DFT results

At the r2SCAN level, LiMgCuSn (F4̄3m, cubic) (remark: doubtful: two programs disagree under PBEsol) shows a phonon-limited resistivity at 300 K of 14.2 μΩ cm.
According to optB88-vdW, Ba₂ZnAgN (P4/mmm, tetragonal) has a density of states within about 0.2 eV of the Fermi level of 0.615 states/eV per atom.
At the BLYP level, LaIrPt (P-6m2) shows a formation energy of -1.05 eV/atom.
According to r²SCAN+SOC, CaCu₃ (R3̄m, rhombohedral) has a density of states within about 0.2 eV of the Fermi level of 0.385 states/eV per atom and a mean Fermi velocity of 7.423 10⁵ m/s.